First-principles data

Calculations on cubic ZnPd2Cu (space group Fm-3m) with DFT-LDA yield a density of states within about 0.2 eV of the Fermi energy of 0.173 states/eV per atom and a Fermi-surface average of vF of 9.568 10⁵ m/s. With r2SCAN+D3(BJ), we obtain for VSe2 (space group R3m) (at 1 GPa) (remark: without LO-TO splitting) a highest Γ-point phonon frequency of 358 cm-1. Calculations on Sr3NF3 (space group Pm-3m) with DFT-LDA yield a lowest optical phonon frequency at Γ (imaginary shown as negative) of 80.88 cm-1 and a ne − no of 0.000. Calculations on orthorhombic InAlSe2 (space group Pnma) with DFT (PBEsol) yield a ΔEf of -0.6 eV/atom. Calculations on cubic SrCaSc4O8 (space group F-43m) with r2SCAN0 yield a calculated lowest direct bandgap of 6.900 eV. With DFT (PBEsol), we obtain for tetragonal SrAg2GaSn (space group I4mm) (in the unit cell of SrAg2GaGe) a calculated Eg of 0.0 eV. Calculations on cubic Cu2As (space group Fm-3m) with DFT (PBEsol) yield a lowest optical phonon frequency at Γ (imaginary shown as negative) of 136.9 cm-1, a λep of 0.465 and an electronic MFP λe (T = 300 K) of 8.026 nm. With HISS, we obtain for Sr2WCO6 (space group P-1) a ΘD (elastic) of 435.0 K.